rev-vdW-DF2 gives trigonal ordered SnS1.5Te0.5 [P3m1] a density of electronic states g(E) within roughly 0.4 eV on either side of the Fermi level of 0.229 states/eV per atom. r2SCAN+SOC gives the neutral point defect Sb_Sc in tetragonal SrScSb [I4/mmm] (30-atom cell) a density of electronic states g(E) within roughly 0.4 eV on either side of the Fermi level of 0.728 states/eV per atom. HISS predicts that tetragonal Sr2AuCu3As4 [P-4m2] has a density of electronic states g(E) within roughly 0.4 eV on either side of the Fermi level of 0.266 states/eV per atom. hybrid DFT (HSE06) gives the neutral point defect V_Hf in tetragonal HfCoSi [P4/nmm] (24-atom cell) a density of electronic states g(E) within roughly 0.4 eV on either side of the Fermi level of 0.363 states/eV per atom. rVV10 gives monoclinic PdNb2Se2S4 [C2/m] a density of electronic states g(E) within roughly 0.4 eV on either side of the Fermi level of 0.187 states/eV per atom and an enthalpy of mixing ΔH_mix from the C2/m end members PdNb2S6 and PdNb2Se6 of -9.559 meV per atom. DFT (r2SCAN) gives the neutral point defect Sn_Cu (next to 10 Cu and 2 Sn) in tetragonal Cu8Sn [I4/mmm] (27-atom cell) a density of electronic states g(E) within roughly 0.4 eV on either side of the Fermi level of 0.296 states/eV per atom. DFT (PBEsol) predicts that orthorhombic ordered Ba0.5Sr0.5LaNiO4 [Amm2] (remark: doubtful: the average over energy may be far from the value at the Fermi level itself, and can even change the other way) has a density of electronic states g(E) within roughly 0.4 eV on either side of the Fermi level of 0.191 states/eV per atom. r2SCAN+SOC gives L1₁-ordered PtCu a density of electronic states g(E) within roughly 0.4 eV on either side of the Fermi level of 0.479 states/eV per atom. DFT (r2SCAN) predicts that cubic PdPt3In4 [Im-3m] has a density of electronic states g(E) within roughly 0.4 eV on either side of the Fermi level of 0.320 states/eV per atom and an enthalpy of mixing ΔH_mix from the Pm-3m end members PdIn and PtIn of -6.843 meV per atom. r2SCAN+SOC gives Sc substituting for Ca in CaMgSb [I4/mmm] (1 in 18) a density of electronic states g(E) within roughly 0.4 eV on either side of the Fermi level of 0.201 states/eV per atom. BEEF-vdW predicts that hexagonal MnAuCu6 [P-6m2] (remark: not the ground state) has a density of electronic states g(E) within roughly 0.4 eV on either side of the Fermi level of 0.446 states/eV per atom, a spin polarization near the Fermi level of -28.28 % and a largest on-site spin moment of 3.774 Bohr magnetons. rVV10 predicts that the point defect Si_S in 1T-niobium disulphide (12.5% Si) has a density of electronic states g(E) within roughly 0.4 eV on either side of the Fermi level of 0.531 states/eV per atom. rev-vdW-DF2 predicts that triclinic ordered W2SnTe3.5S0.5Se2 [P1] has a density of electronic states g(E) within roughly 0.4 eV on either side of the Fermi level of 0.403 states/eV per atom. hybrid DFT (HSE06) predicts that the point defect Hf_Ti (site 1 of 2) in D024 TiPd3 [P63/mmc] (1 in 12) has a density of electronic states g(E) within roughly 0.4 eV on either side of the Fermi level of 0.264 states/eV per atom. hybrid DFT (HSE06) predicts that NbIr2Rh [P4/mmm] has a density of electronic states g(E) within roughly 0.4 eV on either side of the Fermi level of 0.296 states/eV per atom. hybrid DFT (HSE06) predicts that the point defect Zr_Nb (site 1 of 2) in trigonal TaNb2WCo12 [P3m1] (1 in 6) has a density of electronic states g(E) within roughly 0.4 eV on either side of the Fermi level of 0.439 states/eV per atom. DFT (r2SCAN) gives P substituting for N in Y2InN [R-3m] (1 in 7) a density of electronic states g(E) within roughly 0.4 eV on either side of the Fermi level of 0.478 states/eV per atom. hybrid DFT (HSE06) gives the point defect Pt_Ag (site 1 of 2) in tetragonal AuAg2Sn [I-4m2] (1 in 16) a density of electronic states g(E) within roughly 0.4 eV on either side of the Fermi level of 0.194 states/eV per atom. HSE03 predicts that the point defect Ti_Zr (next to 4 Hf, 4 Zn and 4 Zr) in tetragonal HfZr4Zn3 [P4/mmm] (1 in 16) has a density of electronic states g(E) within roughly 0.4 eV on either side of the Fermi level of 0.654 states/eV per atom. r2SCAN+rVV10 predicts that monoclinic LuMn4Al8 [C2/m] has a density of electronic states g(E) within roughly 0.4 eV on either side of the Fermi level of 0.559 states/eV per atom. DFT (r2SCAN) predicts that orthorhombic AuB [Fmmm] has a density of electronic states g(E) within roughly 0.4 eV on either side of the Fermi level of 0.247 states/eV per atom. HSEsol gives the point defect As_Ge (3-fold site) in triclinic Ge2SbSe3 [P-1] (1 in 12) a density of electronic states g(E) within roughly 0.4 eV on either side of the Fermi level of 0.166 states/eV per atom. r2SCAN+SOC gives rhombohedral Nb3Mo3AgAl [R3] a density of electronic states g(E) within roughly 0.4 eV on either side of the Fermi level of 1.003 states/eV per atom. r2SCAN+SOC predicts that the neutral point defect V_Ru (next to 6 Ru and 8 Ti) in monoclinic Ti5Ru8Al3 [P2/m] (32-atom cell) has a density of electronic states g(E) within roughly 0.4 eV on either side of the Fermi level of 0.473 states/eV per atom. r2SCAN+D3(BJ) predicts that monoclinic HfMoPt4Si6 [Pm] has a density of electronic states g(E) within roughly 0.4 eV on either side of the Fermi level of 0.260 states/eV per atom. optB88-vdW predicts that rhombohedral Ca2PtAl3 [R-3m] has a density of electronic states g(E) within roughly 0.4 eV on either side of the Fermi level of 0.471 states/eV per atom. WC gives the point defect Pt_Ti (site 1 of 2) in trigonal Ti2Si2MoC5 [P3m1] (1 in 8) a density of electronic states g(E) within roughly 0.4 eV on either side of the Fermi level of 0.276 states/eV per atom. r2SCAN+SOC gives the point defect Sb_Bi (next to 6 Cu) in trigonal AuCu5Sn4Bi2 [P3m1] (1 in 6) a density of electronic states g(E) within roughly 0.4 eV on either side of the Fermi level of 0.383 states/eV per atom. DFT (r2SCAN) predicts that tetragonal LaIrPdAs2 [P4/nmm] has a density of electronic states g(E) within roughly 0.4 eV on either side of the Fermi level of 0.418 states/eV per atom. DFT (PBEsol) gives the point defect Nb_V in α-Sr2VO4 [I4/mmm] (1 in 5) a density of electronic states g(E) within roughly 0.4 eV on either side of the Fermi level of 0.253 states/eV per atom, a spin polarization near the Fermi level of 74.86 %, a total magnetic moment per cell of 4.26 Bohr magnetons and a largest on-site spin moment of 0.801 Bohr magnetons. hybrid DFT (HSE06) gives Ca substituting for Ba (6-fold site) in Ba3Cr2O8 [R-3m] (1 in 6) (remark: doubtful: the cells may differ in a second way, such as a distortion that only some of them made, so their differences needn't come from the stated change) a density of electronic states g(E) within roughly 0.4 eV on either side of the Fermi level of 0.000 states/eV per atom. DFT (PBEsol) predicts that a neutral Ir vacancy (site 3 of 3) in Sr2Ir4InSb3 [P-4m2] (40-atom cell) has a density of electronic states g(E) within roughly 0.4 eV on either side of the Fermi level of 0.557 states/eV per atom.